First-principles data

We ran DFT (PBEsol) on trigonal Zr2Si4C3Ge3 (P3m1) and found that its density of states N(E) averaged over approximately EF ± 0.4 eV is 0.142 states/eV per atom.
When monoclinic niobium titanium oxide (NbTi3O8) (C2/m) (under uniaxial strain of +2.4% in the [100] direction) is calculated with DFT (LDA) (remark: doubtful), the density of states N(E) averaged over approximately EF ± 0.4 eV is 0.359 states/eV per atom.
When trigonal zirconium titanium nitride (ZrTi2N3) (P-3m1) (P3m1 configuration, 17% heteroatomic pairs) is calculated with optB86b-vdW, the density of states N(E) averaged over approximately EF ± 0.4 eV is 0.379 states/eV per atom.
When monoclinic titanium oxide (Ti3O5) (C2/m) (biaxially strained by +1% in the (100) plane) is calculated with GFN1-xTB (tight binding), the density of states N(E) averaged over approximately EF ± 0.4 eV is 0.883 states/eV per atom, the strain energy is 1.797 meV/atom and the average in-plane stress (tensile positive) is 2.086 GPa.
We ran DFT (PBEsol) on orthorhombic CrTiCN (Pmmm) (biaxially strained by +2.4% in the (001) plane) and found that its density of states N(E) averaged over approximately EF ± 0.4 eV is 0.210 states/eV per atom and its maximum atom-resolved spin moment is 2.560 Bohr magnetons.
We ran DFT (r2SCAN) on tetragonal intermetallic Fe3Co2Pt7 (P-4m2) and found that its density of states N(E) averaged over approximately EF ± 0.4 eV is 0.522 states/eV per atom, its spin polarization around the Fermi energy is -22.15 % and its maximum atom-resolved spin moment is 3.377 Bohr magnetons.
When monoclinic ordered PdSe1.5S0.5 (P21) is calculated with TPSS (remark: doubtful), the density of states N(E) averaged over approximately EF ± 0.4 eV is 0.212 states/eV per atom.
When cubic cobalt nickel silicide (Co3NiSi8) (Pm-3m) (under uniaxial strain of +2.4% in the [001] direction) is calculated with DFT (PBE), the density of states N(E) averaged over approximately EF ± 0.4 eV is 0.306 states/eV per atom, the strain energy is 2.111 meV/atom and the σ (uniaxial, tension positive) is 2.388 GPa.